First-principles data

Formula & Case & Method & Remark & Areal density of Pb(film)–Ir(electrode) contacts [per nm²] & Shortest contact distance between film Pb and electrode Ir atoms [Å] & Average Pb(film)–Ir(electrode) contact distance [Å] & Areal density of Pb(film)–Sr(electrode) contacts [per nm²] & Shortest contact distance between film Pb and electrode Sr atoms [Å] & Average Pb(film)–Sr(electrode) contact distance [Å] \\
\hline
a shorted capacitor of tetragonal (P4mm) PbZr0.5Ti0.5O3 (001) between IrO2-ended SrIrO3(001) electrodes & 17 cation planes thick, ending in PbO, ordered alloy, cubic perovskite SrIrO3 strained to fit the film, abrupt single-domain model, at the interface that the polarization points toward & r2SCAN+rVV10 & not checked against measurements & 25.2 & 3.31 & 3.31 & 6.3 & 3.88 & 3.88 \\
SrIrO$_3$/t-PbTiO$_3$ (P4mm)/SrIrO$_3$ (001) junction with IrO$_2$-terminated electrodes at zero bias (short circuit) & 17 cation planes thick, ending in PbO, cubic perovskite SrIrO3 strained to fit the film, abrupt single-domain model, at the interface that the polarization points toward & r2SCAN+rVV10 & not checked against measurements & 26.6 & 3.31 & 3.31 & 6.6 & 3.98 & 3.98 \\